Computed values

r2SCAN predicts that Nb_Al at the Σ5 (310)[001] STGB of CsCl-type RhAl (solute on the Al site 1.9 Å away from the interface plane, boundary area of 0.84 nm² per solute atom) (remark: not checked against measurements) has a segregation energy from a substitutional site in bulk RhAl (negative if bound) of -0.99 eV.